Sr5V3O13 [P-3], nonmagnetic calculation by r2SCAN+U → atomic volume 15.2 Å³ per atom
Li4Mg2SiSe2 [P-3m1] by r2SCAN → atomic volume 19.4 Å³ per atom
WSeS [P6_3mc] by HSE06+D3 → atomic volume 17.8 Å³ per atom
NaCdInBr4 [Pnma] by r2SCAN → atomic volume 30.2 Å³ per atom
Cs3LiAg2TeS2 [Cmcm] by HSE06+D3 → atomic volume 29.6 Å³ per atom
MnAl7Nb7WO32 [Pm] by r2SCAN0 → atomic volume 11.7 Å³ per atom
Cd3SiO4F2 [Pnma] by HSE06 → atomic volume 13.8 Å³ per atom
Lu2TiO5 [Pnma] by HSE06 → atomic volume 12.8 Å³ per atom